Calculated properties

- La$_3$LuO$_9$Y$_2$ (space group P3m1), substitutional N impurity at the O site (next to 2 La, 1 Lu and 1 Y), with 11.1% nitrogen: r2SCAN net spin moment of the cell 1 μB, largest spin moment on one atom 0.755 μB